DFT results

Formula & Space group & Case & Theory & Remark & Result \\
\hline
ordered Sn0.5Ge0.25Si0.25O2 & C2, No. 5 & neutral silicon antisite on the tin site, 24-atom cell, from the pure elements & r²SCAN & doubtful & formation energy -4.5 eV \\
VMoS2Se2 & P3m1, No. 156 & - & PBE+D3(BJ) & - & lattice constant a 3.212 Å; lattice constant c 12.21 Å \\
Al4SbP3 & P-43m & - & GGA-PBEsol & - & calculated widest gap near the Fermi level 0.434 eV; calculated gap between filled and empty levels 0.434 eV \\
HfZrTi2O8 & Cm & - & GGA-PBEsol & - & volume 13 Å³ per atom \\
(10-10)-oriented CuAuSb2 surface & P-3m1, No. 164 & 14.9 Å film & r²SCAN & - & density of states within about 0.2 eV of the Fermi level 0.302 states/eV per atom \\
ordered W0.5Mo0.5Te2 & C2/m, No. 12 & nanosheet, 1 layer & rev-vdW-DF2 & - & electron affinity 3.9 eV \\
ordered Ge0.625Si0.375 & P3m1, No. 156 & neutral germanium monovacancy (site 1 of 5), 32-atom cell, Ge-rich & PET-OMat-S (machine-learned potential) & - & formation energy 2.3 eV \\
AgCuAs2S2 & Pmn21 & neutral Cu-on-S antisite (next to 3 Ag and 1 As), 24-atom cell & GGA-PBE & - & density of states within about 0.4 eV of the Fermi level 0.176 states/eV per atom \\
KSb2 & Fd-3m, No. 227 & neutral interstitial oxygen, 24-atom cell, K-rich & MACE-MPA-0 (machine-learned potential) & doubtful: the cell's symmetry or starting geometry may have kept it from a lower structure & formation energy -2.4 eV \\
boron nitride (BN) & - & thin (110)-oriented layer, about 9 Å thick, with In for the outermost B & GGA-PBE & - & work function 4.1 eV \\
InGa2P3 & Imm2 & (010) surface, 11.8 Å film & PET-MAD-S 1.6 (machine-learned potential) & - & surface energy 0.8 J/m² \\
In2Ga6P6SbAs & P1 & - & r²SCAN & - & electron effective mass 0.10 electron masses \\